Calculated properties

Experiment gives bulk AlN (wurtzite, P63mc) a band gap of 6.02 eV (298 K).
Task: estimate the DFT-LDA result for a two-dimensional (2D) nanosheet of hexagonal AlN in P-6m2, #187 (thickness of 3 layers).
Answer: theoretical band gap 2.37 eV

Measurements on GeO2 (rutile, P42/mnm) find a band gap of 4.68 eV.
Q: What does HSE06@PBE give for β-quartz GeO₂?
A: The theoretical band gap is 5.13 eV.

Task: estimate the DFT (PBEsol) result for orthorhombic SnHfO₄(010) surface in Cmmm, #65 (film 13.8 angstroms in thickness).
Answer: theoretical band gap 1.63 eV

Experiment gives bulk AlAs (zincblende, F-43m) a band gap of 2.15 eV (300 K, indirect, excitonic gap, photoluminescence).
Task: estimate the DFT (PBE) result for cubic AlAs(110) surface (film 12.2 angstroms in thickness).
Answer: theoretical band gap 1.03 eV

Q: What does HSEsol give for Ga4LuIn3O12 in R3?
A: The theoretical band gap is 3.45 eV.

Task: estimate the PBE+D3(BJ) result for a two-dimensional (2D) nanosheet of monoclinic MoTiWS₆ in Cm, #8 (thickness of 2 layers).
Answer: theoretical band gap 0.23 eV

Task: estimate the DFT (PBEsol) result for trigonal Si₃CGe₂(11-20) surface in P3m1, #156 (film 3.6 angstroms in thickness).
Answer: theoretical band gap 0.53 eV

In experiments on bulk SnTe (Fm-3m), the band gap is 0.18 eV.
Q: What does DFT (PBEsol) give for beta-SnTe(001) surface (film 15.7 angstroms in thickness)?
A: The theoretical band gap is 0.21 eV.